First-principles data

With r²SCAN, we obtain for the GeSbP₃O₁₂(011̄2) surface [R3̄] an ionization energy of 8.72 eV.
Calculations on the AlLaN₂(110) surface [P4/nmm] with r2SCAN+rVV10 yield an ionization energy of 4.71 eV.
With r2SCAN+rVV10, we obtain for the AgSr₂AsTe(112̄8) surface [P6₃/mmc] an ionization energy of 3.84 eV.
Calculations on the (100) surface of Ba2AuI3 [P21/m] with r2SCAN+rVV10 yield an ionization energy of 5.20 eV.
Calculations on the (10-10) surface of hexagonal SrNiO3 [P63/mmc] (no spin) with r²SCAN yield an ionization energy of 4.45 eV.
With r²SCAN, we obtain for the AlTm₃O₆(213̄1) surface [R3̄] (remark: 4f levels left out) an ionization energy of 5.46 eV.
With r2SCAN+U, we obtain for the VGaF₅(101̄) surface [C2/c] an ionization energy of 4.69 eV.
With r²SCAN, we obtain for the α-Zn₃P₂(101) surface an ionization energy of 4.60 eV.
With r2SCAN+D4, we obtain for the HgBiO₂Cl(100) surface [P2₁/m] an ionization energy of 6.78 eV.
Calculations on the Zr₂InCuS₆(001) surface [P1̄] with r²SCAN yield an ionization energy of 6.11 eV.
With r²SCAN, we obtain for the Li₂C₂(101) surface [Immm] an ionization energy of 5.72 eV.
Calculations on the B₄AsP₃(010) surface [Pmn2₁] with r²SCAN yield an ionization energy of 5.04 eV.
With r²SCAN, we obtain for the ScAgBa₂O₄(110) surface [P4/mmm] an ionization energy of 4.91 eV.
Calculations on the VCuK₂Se₄(001) surface [Fddd] with r2SCAN+rVV10 yield an ionization energy of 4.48 eV.
Calculations on the ZnSiS₃(110) surface [C2/m] with r²SCAN yield an ionization energy of 6.57 eV.
Calculations on the InLuF₆(010) surface [P2₁/m] with r²SCAN yield an ionization energy of 9.62 eV.
With r²SCAN, we obtain for the Ta₂MgO₆(0001) surface [P3̄1m] an ionization energy of 7.35 eV.
Calculations on the Ga₂La₄O₉(011) surface [P2₁/c] with r²SCAN yield an ionization energy of 4.93 eV.
Calculations on the GaNdCl₄(112) surface [I4₁/amd] with r2SCAN+rVV10 (remark: 4f levels left out) yield an ionization energy of 6.70 eV.
With r²SCAN, we obtain for the (110) surface of Ac2GaAlO6 [P4/mmm] an ionization energy of 6.30 eV.
With r²SCAN, we obtain for the (100) surface of PtGaSe [P21/c] an ionization energy of 5.52 eV.
Calculations on the (001) surface of Cs3NaCd4Te6 [F222] with r2SCAN+rVV10 yield an ionization energy of 3.19 eV.
With r2SCAN+rVV10, we obtain for the (011) surface of Ba2BiAlS5 [Pnma] an ionization energy of 5.03 eV.
Calculations on the chalcopyrite MgGeP₂(110) surface with r2SCAN+rVV10 yield an ionization energy of 5.68 eV.
Calculations on the YCsS₂(101̄4) surface [R3̄m] with r2SCAN+rVV10 yield an ionization energy of 4.53 eV.
Calculations on the AlIn₂Cs₃Te₆(110) surface [I4/mcm] with r2SCAN+rVV10 yield an ionization energy of 3.21 eV.
Calculations on the Cd₂HgRb₂Te₄(010) surface [I222] with r2SCAN+rVV10 yield an ionization energy of 4.81 eV.
With r²SCAN, we obtain for the Ga₂MgGeN₄(110) surface [Pmn2₁] an ionization energy of 5.33 eV.
Calculations on the ThTe₄(110) surface [P4/mcc] with r2SCAN+rVV10 yield an ionization energy of 5.22 eV.
With r²SCAN, we obtain for the VK₃O₄(101̄0) surface [P6₃] an ionization energy of 4.30 eV.
Calculations on the OsRuTe₄(010) surface [P2₁/c] with r2SCAN+rVV10 yield an ionization energy of 4.99 eV.
With r2SCAN+U+rVV10, we obtain for the VO₂F(001) surface [C2/c] an ionization energy of 8.97 eV.